1. monoclinic CrWN2 (Cm): HSE06 highest spin moment of any atom 3.180 Bohr magnetons
2. orthorhombic dimagnesium titanate (Pbam), Nb_Ti, substitution level 1/4: r2SCAN highest spin moment of any atom 0.342 Bohr magnetons
3. La3UAs4 (Pm-3m): HISS (remark: doubtful: the cells may be in different spin or electronic states, so their differences needn't come from the stated change) highest spin moment of any atom 2.669 Bohr magnetons
4. trigonal CrCdO6I (P312): r2SCAN (remark: not the ground state) highest spin moment of any atom 2.509 Bohr magnetons
5. tetragonal neptunium(IV) chloride (110) surface (I4_1/amd), 11.6-Å-thick slab: PBEsol highest spin moment of any atom 3.155 Bohr magnetons
6. cubic Mn2CoAl (F-43m): BLYP+SOC highest spin moment of any atom 2.561 Bohr magnetons, largest single-atom μ_orb (magnitude) 0.065 Bohr magnetons
7. Co2As2O7 (P1): r2SCAN (remark: not the ground state) highest spin moment of any atom 2.703 Bohr magnetons
8. NdO2 (C2/m): HSE06 highest spin moment of any atom 2.824 Bohr magnetons